Calculated properties

Task: estimate the PET-OMat-S (machine-learned potential) result for NbSi2 (Cmcm).
Answer: softest optical mode frequency at q = 0 (negative if unstable) 95.81 cm⁻¹

Task: estimate the r2SCAN meta-GGA result for KNa2H3 (Immm).
Answer: softest optical mode frequency at q = 0 (negative if unstable) 69.78 cm⁻¹, mean high-frequency relative permittivity 2.722 and isotropically averaged refractive index n(λ → ∞) 1.650

Task: estimate the DFT (PBEsol) result for LuScAu2O6 (P2/m) (+4.5% (100) biaxial strain, out-of-plane dimension fixed).
Answer: softest optical mode frequency at q = 0 (negative if unstable) -49.11 cm⁻¹

Q: What does DFT (PBEsol) give for NiCd2Zn3O6 (R3)?
A: The softest optical mode frequency at q = 0 (negative if unstable) is 63.29 cm⁻¹.

Task: estimate the BEEF-vdW result for CuSc3As2Te2 (P-4m2).
Answer: softest optical mode frequency at q = 0 (negative if unstable) 30.72 cm⁻¹

Q: What does r2SCAN meta-GGA give for Rb4SSe (P4/mmm) (+1% biaxial strain in the (001) plane, other dimensions held)?
A: The softest optical mode frequency at q = 0 (negative if unstable) is 47.15 cm⁻¹, the mean high-frequency relative permittivity is 3.033, the isotropically averaged refractive index n(λ → ∞) is 1.742 and the refractive index difference ne − no is 0.000.

Q: What does PET-MAD-S 1.6 (machine-learned potential) give for Nb2Mo2CN3 (P3m1)?
A: The softest optical mode frequency at q = 0 (negative if unstable) is 113.8 cm⁻¹.

Task: estimate the r2SCAN meta-GGA result for VGa (Cmcm) (+1.5% biaxial strain parallel to (001)).
Answer: softest optical mode frequency at q = 0 (negative if unstable) -52.57 cm⁻¹

Task: estimate the DFT (PBEsol) result for HgCd3S2Te2 (P3m1).
Answer: softest optical mode frequency at q = 0 (negative if unstable) 18.36 cm⁻¹

Q: What does r2SCAN meta-GGA give for MoPAs (Cmc21) (-1.5% biaxial strain in the (001) plane)?
A: The softest optical mode frequency at q = 0 (negative if unstable) is 148.7 cm⁻¹.

Task: estimate the r2SCAN+D3(BJ) result for InGa7Se6S2 (P3m1) (at 1.5 GPa).
Answer: softest optical mode frequency at q = 0 (negative if unstable) 16.43 cm⁻¹

Q: What does r2SCAN+D3(BJ) give for TaSn3S4Se4 (P3m1)?
A: The softest optical mode frequency at q = 0 (negative if unstable) is 58.62 cm⁻¹.

Q: What does PET-OMat-S (machine-learned potential) give for IrPt3Rh4 (R-3m) (at 3 GPa)?
A: The softest optical mode frequency at q = 0 (negative if unstable) is 99.79 cm⁻¹.

Q: What does DFT (PBEsol) give for Ca3Zn5S7Se (P3m1)?
A: The softest optical mode frequency at q = 0 (negative if unstable) is -33.79 cm⁻¹, the mean high-frequency relative permittivity is 5.398 and the isotropically averaged refractive index n(λ → ∞) is 2.323.

Task: estimate the HSE06 hybrid DFT result for AuSn2 (Pnnm) (+4.5% biaxial strain in the (010) plane, other dimensions held).
Answer: softest optical mode frequency at q = 0 (negative if unstable) 40.95 cm⁻¹

Q: What does r2SCAN meta-GGA give for NaAuBaTeSe (P2) (-0.8% uniaxial strain along [010])?
A: The softest optical mode frequency at q = 0 (negative if unstable) is 36.85 cm⁻¹, the mean high-frequency relative permittivity is 5.383 and the isotropically averaged refractive index n(λ → ∞) is 2.320.

Task: estimate the DFT (PBEsol) result for ScInSe2 (P6_3/mmc) (-2% biaxial strain parallel to (0001)).
Answer: softest optical mode frequency at q = 0 (negative if unstable) 41.75 cm⁻¹

Q: What does DFT (PBEsol) give for HgZn3STe3 (R3m)?
A: The softest optical mode frequency at q = 0 (negative if unstable) is 21.51 cm⁻¹.

Q: What does GFN1-xTB (tight binding) give for Bi3InSe3Te3 (R3m)?
A: The softest optical mode frequency at q = 0 (negative if unstable) is 10.89 cm⁻¹.

Q: What does DFT (PBEsol) give for BaAuBSe3 (C2/m) (P = 6 GPa)?
A: The softest optical mode frequency at q = 0 (negative if unstable) is 16.99 cm⁻¹.

Q: What does HSE06 hybrid DFT give for LiLu2RuO6 (P21/c) (-2.4% uniaxial strain along [010], other dimensions held)?
A: The softest optical mode frequency at q = 0 (negative if unstable) is 60.10 cm⁻¹.

Task: estimate the r2SCAN meta-GGA result for β-Al2TiO5 (ε_[010] = +1.2%, uniaxial).
Answer: softest optical mode frequency at q = 0 (negative if unstable) 159.5 cm⁻¹, mean high-frequency relative permittivity 3.855 and isotropically averaged refractive index n(λ → ∞) 1.964
Measurements on unstrained Al2TiO5 (orthorhombic, Cmcm) find a refractive index of 1.98 (at 589 nm, least principal value).

Q: What does r2SCAN meta-GGA give for RbScTe2 (P6_3/mmc) (+1.6% (0001) biaxial strain, out-of-plane dimension fixed)?
A: The softest optical mode frequency at q = 0 (negative if unstable) is 30.16 cm⁻¹, the mean high-frequency relative permittivity is 6.743 and the isotropically averaged refractive index n(λ → ∞) is 2.597.

Q: What does MACE-MPA-0+D3(BJ) (machine-learned potential) give for Cd2GeSiN4 (I-4)?
A: The softest optical mode frequency at q = 0 (negative if unstable) is 105.0 cm⁻¹.

Task: estimate the DFT (PBEsol) result for Rb2KTcO4 (I-4) (P = 10 GPa).
Answer: softest optical mode frequency at q = 0 (negative if unstable) 81.06 cm⁻¹

Q: What does r2SCAN meta-GGA give for RbSrCO3F (P-6m2) (-1% biaxial strain in the (10-10) plane)?
A: The softest optical mode frequency at q = 0 (negative if unstable) is 90.44 cm⁻¹, the mean high-frequency relative permittivity is 2.325 and the isotropically averaged refractive index n(λ → ∞) is 1.525.

Task: estimate the DFT (PBEsol) result for Ta2Pb (I4/mmm) (-2.4% biaxial strain parallel to (110)).
Answer: softest optical mode frequency at q = 0 (negative if unstable) 117.1 cm⁻¹

Task: estimate the HSE06 hybrid DFT result for V3TaN (Pm-3m).
Answer: softest optical mode frequency at q = 0 (negative if unstable) 172.9 cm⁻¹

Q: What does r2SCAN meta-GGA give for MgSe (P42/mnm)?
A: The softest optical mode frequency at q = 0 (negative if unstable) is 27.15 cm⁻¹.

Task: estimate the r2SCAN meta-GGA result for CuSbN2 (I-42d) (remark: metallic, and in good metals electrons carry most of the heat; the lattice part leaves out scattering by electrons, so may be too high).
Answer: softest optical mode frequency at q = 0 (negative if unstable) 73.82 cm⁻¹, lattice thermal conductivity at 300 K, averaged over x, y and z 3.606 W/m·K, lattice thermal conductivity perpendicular to the c axis at 300 K 3.350 W/m·K, lattice thermal conductivity in the c direction at 300 K 4.118 W/m·K and direction-averaged lattice contribution to the thermal conductivity at 300 K with every element isotopically pure 3.615 W/m·K

Q: What does PET-OMAD-S (machine-learned potential) give for K3Cu3As2 (R-3m)?
A: The softest optical mode frequency at q = 0 (negative if unstable) is 55.83 cm⁻¹.

Q: What does HSE06 hybrid DFT give for Sr2BaGa (P4mm)?
A: The softest optical mode frequency at q = 0 (negative if unstable) is 48.11 cm⁻¹.